DFT results

S diffusion along the coincidence interface of Ir(111) with bcc Ta(110), matched at 6:5 surface cells, rotated by 19.5°, Ta strained by 0.8% and -1.3% by r2SCAN (remark: this method missed its lab check; an idealized interface; metastable, as the host can rebuild around the defect; the defect probably lies lower away from the interface) -> excess energy of interstitial or interstitialcy S over the most favorable S state there 0.00 eV